triclinic CaFeO(AsO4) (P-1, No. 2) by r²SCAN+U -> position of the strongest infrared absorption line 649 cm^-1, integrated molar absorption coefficient of the strongest IR line 1872 km/mol per formula unit, volume-normalized sum of all IR mode intensities 67.30 km/mol per Å³, strength of the most intense infrared absorption line normalised to the summed strength of all lines 29 %, highest zone-centre vibrational wavenumber excluding the longitudinal-optical (LO) shift 860 cm^-1
triclinic KCdGeAs2 (P-1, No. 2) by G0W0@r²SCAN (with r²SCAN's spin-orbit coupling added) -> smallest direct bandgap in single-shot GW (G₀W₀) with spin–orbit effects 1.57 eV, calculated ΔEg (direct minus fundamental, SOC-corrected G0W0) 0.11 eV
hexagonal ZrV6P4 (P-6m2, No. 187) by r2SCAN -> max. atomic moment 0.89 Bohr magnetons, magnetic polarization J 0.18 T, magnitude of the spin polarisation P at the Fermi energy 27 %
orthorhombic Na2AuBi (Cmcm, No. 63) by HSE06 -> calculated bandgap energy 0.7 eV
orthorhombic ZnFeRhO4 (Imma, No. 74) by r²SCAN+U -> net magnetic moment μ 0.0 μB/atom
triclinic Ag2I3Br (P-1, No. 2) by rev-vdW-DF2 -> net magnetic moment μ 0.0 μB/atom
(10-12) hexagonal MnNiGe surface (P6_3/mmc, No. 194) by r2SCAN -> electron work function 4.3 eV
orthorhombic TbFeO3 (Pnma, No. 62) by r2SCAN -> maximum altermagnetic splitting ΔE_max 0.08 eV, mean altermagnetic band splitting 0.016 eV, altermagnetic (AM) stabilisation energy ΔE = min(E_non-AM) − min(EAM) 36.8 meV per magnetic atom